Calculated properties

Task: estimate the r2SCAN+U shifted to the HSE06 gap result for Na₂Co₂F₇ (C2/m).
Answer: index of refraction at 589 nm for light polarized 10° from the c-axis 1.72, index of refraction for b-polarized light (589 nm) 1.82 and 589 nm refractive index along an indicatrix axis inclined at 25° to a 2.00

Task: estimate the r2SCAN+rVV10 shifted to the HSE06 gap result for BaNdAgTe₂Se (Cmcm).
Answer: RI at 589 nm (along a) 3.24, index of refraction for b-polarized light (589 nm) 3.20 and nc(589 nm) 3.06

Q: What does r2SCAN+rVV10 shifted to the HSE06 gap give for CsKSn₂Sb₂ (P3m1)?
A: The ordinary refractive index at 589 nm is 4.38 and the nc(589 nm) is 3.19.

Q: What does r2SCAN+U shifted to the HSE06 gap give for Ca₂Fe(BO₃)₂ (P-1)?
A: The index of refraction at 589 nm for light polarized 35° from the c-axis is 1.78, the refractive index for 589 nm light polarised at an angle of 46° to the b-axis is 1.83 and the 589 nm refractive index along an indicatrix axis inclined at 24° to a is 1.85.

Q: What does r2SCAN+rVV10 shifted to the HSE06 gap give for Na₃CePu₃S₈ (R-3m)?
A: The ordinary refractive index at 589 nm is 3.08 and the nc(589 nm) is 2.27.

Q: What does r2SCAN+rVV10 shifted to the HSE06 gap give for C₁₇H₁₄S (P-1)?
A: The 589 nm refractive index along an indicatrix axis inclined at 57° to a is 1.74, the index of refraction at 589 nm for light polarized 36° from the c-axis is 1.89 and the refractive index for 589 nm light polarised at an angle of 32° to the b-axis is 2.14.

Task: estimate the r2SCAN+U+rVV10 shifted to the HSE06 gap result for K₂MoOCl₅ (Pnma).
Answer: RI at 589 nm (along a) 1.97, index of refraction for b-polarized light (589 nm) 1.96 and nc(589 nm) 1.96

Q: What does r2SCAN+rVV10 shifted to the HSE06 gap give for Cs₂PbCu₂Cl₆ (C2/m)?
A: The nc(589 nm) is 1.90, the index of refraction for b-polarized light (589 nm) is 1.91 and the index of refraction for 589 nm light polarized perpendicular to the bc-plane is 1.97.

Task: estimate the r2SCAN shifted to the HSE06 gap result for NaPbF₅ (C2/c).
Answer: index of refraction at 589 nm for light polarized 3° from the c-axis 1.44, refractive index at 589 nm nearly normal to the bc plane 1.50 and index of refraction for b-polarized light (589 nm) 1.51

Q: What does r2SCAN+rVV10 shifted to the HSE06 gap give for ZrSnSe3 (Pnma)?
A: The RI at 589 nm (along a) is 3.81, the index of refraction for b-polarized light (589 nm) is 4.38 and the nc(589 nm) is 3.76.

Q: What does r2SCAN+rVV10 shifted to the HSE06 gap give for orthorhombic antiperovskite Ba₃GeO?
A: The RI at 589 nm (along a) is 3.12, the index of refraction for b-polarized light (589 nm) is 3.19 and the nc(589 nm) is 3.21.

Task: estimate the r2SCAN+rVV10 shifted to the HSE06 gap result for BiScSe₃ (P2₁/m).
Answer: 589 nm refractive index along an indicatrix axis inclined at 32° to a 3.63, index of refraction for b-polarized light (589 nm) 3.79 and index of refraction at 589 nm for light polarized 42° from the c-axis 4.03

Task: estimate the r2SCAN+U shifted to the HSE06 gap result for NiAlAtO6 (P42nm).
Answer: ordinary refractive index at 589 nm 3.14 and nc(589 nm) 3.25

Task: estimate the r2SCAN+rVV10 shifted to the HSE06 gap result for Rb2CdP2Se6 (P21/c).
Answer: index of refraction at 589 nm almost perpendicular to the ab-plane 2.36, index of refraction for b-polarized light (589 nm) 2.48 and 589 nm refractive index along an indicatrix axis inclined at 3° to a 2.55

Q: What does r2SCAN shifted to the HSE06 gap give for CaAu₂F₈ (I422)?
A: The ordinary refractive index at 589 nm is 1.62 and the nc(589 nm) is 1.74.

Task: estimate the r2SCAN shifted to the HSE06 gap result for FrSrAsO₄ (P2₁/m).
Answer: index of refraction for b-polarized light (589 nm) 1.67, index of refraction at 589 nm for light polarized 39° from the c-axis 1.68 and 589 nm refractive index along an indicatrix axis inclined at 22° to a 1.70

Task: estimate the r2SCAN+U+rVV10 shifted to the HSE06 gap result for NbMoBr₆Cl₄ (P1).
Answer: 589 nm refractive index along an indicatrix axis inclined at 28° to a 2.74, refractive index for 589 nm light polarised at an angle of 25° to the b-axis 2.84 and index of refraction at 589 nm for light polarized 13° from the c-axis 3.13

Task: estimate the r2SCAN+U shifted to the HSE06 gap result for CaCrP₄O₁₂ (C2/c).
Answer: 589 nm refractive index along an indicatrix axis inclined at 50° to a 1.56, index of refraction for b-polarized light (589 nm) 1.58 and index of refraction at 589 nm for light polarized 20° from the c-axis 1.59

Q: What does r2SCAN+rVV10 shifted to the HSE06 gap give for Cs₃Pm₂ErTe₆ (C2/m)?
A: The n(589 nm, E ⊥ ab) is 2.63, the index of refraction for b-polarized light (589 nm) is 2.86 and the RI at 589 nm (along a) is 2.87.

Q: What does r2SCAN shifted to the HSE06 gap give for Rb₃B₆O₁₀Br (R3m)?
A: The ordinary refractive index at 589 nm is 1.63 and the nc(589 nm) is 1.60.

Task: estimate the r2SCAN+rVV10 shifted to the HSE06 gap result for CsBiSeS (R3m).
Answer: ordinary refractive index at 589 nm 3.34 and nc(589 nm) 3.02

Task: estimate the r2SCAN shifted to the HSE06 gap result for Cs₂MgSn (Cmcm).
Answer: RI at 589 nm (along a) 2.69, index of refraction for b-polarized light (589 nm) 3.83 and nc(589 nm) 4.22

Task: estimate the r2SCAN+U+rVV10 shifted to the HSE06 gap result for PbMnBr₆ (P-31m).
Answer: ordinary refractive index at 589 nm 1.55 and nc(589 nm) 1.94

Q: What does r2SCAN+rVV10 shifted to the HSE06 gap give for Sc(NH₃)₂Br₃ (P-1)?
A: The index of refraction at 589 nm for light polarized 5° from the c-axis is 1.82, the 589 nm refractive index along an indicatrix axis inclined at 12° to a is 1.84 and the refractive index for 589 nm light polarised at an angle of 38° to the b-axis is 1.85.

Q: What does r2SCAN shifted to the HSE06 gap give for SrZrO₃ (P4mm)?
A: The ordinary refractive index at 589 nm is 2.00 and the nc(589 nm) is 1.99.

Q: What does r2SCAN shifted to the HSE06 gap give for RbC2AsO6 (C2/c)?
A: The index of refraction for b-polarized light (589 nm) is 1.56, the index of refraction at 589 nm for light polarized 10° from the c-axis is 1.58 and the refractive index at 589 nm nearly normal to the bc plane is 1.76.

Q: What does r2SCAN+rVV10 shifted to the HSE06 gap give for Ag₃VSeS₃ (R3m)?
A: The ordinary refractive index at 589 nm is 3.04 and the nc(589 nm) is 3.09.

Q: What does r2SCAN+rVV10 shifted to the HSE06 gap give for C₁₀H₁₂CdO₈ (C2/c)?
A: The n(589 nm, E ⊥ ab) is 1.66, the index of refraction for b-polarized light (589 nm) is 1.72 and the RI at 589 nm (along a) is 1.82.

Q: What does r2SCAN shifted to the HSE06 gap give for Na₂MgSiO₄ (Pna2₁)?
A: The RI at 589 nm (along a) is 1.55, the index of refraction for b-polarized light (589 nm) is 1.55 and the nc(589 nm) is 1.54.
Experiment gives Na2MgSiO4 (isometric) a refractive index of 1.523 (at 589 nm).

Task: estimate the r2SCAN+rVV10 shifted to the HSE06 gap result for C₁₂H₁₀N₄O₆ (C2/c).
Answer: index of refraction for b-polarized light (589 nm) 1.65, nc(589 nm) 2.05 and index of refraction for 589 nm light polarized perpendicular to the bc-plane 2.18

Task: estimate the r2SCAN shifted to the HSE06 gap result for IrP2 (P21/c).
Answer: 589 nm refractive index along an indicatrix axis inclined at 34° to a 4.15, index of refraction at 589 nm for light polarized 55° from the c-axis 4.50 and index of refraction for b-polarized light (589 nm) 4.64

Q: What does r2SCAN+rVV10 shifted to the HSE06 gap give for KAsP₂S₆ (P2₁)?
A: The index of refraction for b-polarized light (589 nm) is 2.42, the 589 nm refractive index along an indicatrix axis inclined at 37° to a is 2.46 and the index of refraction at 589 nm for light polarized 40° from the c-axis is 2.69.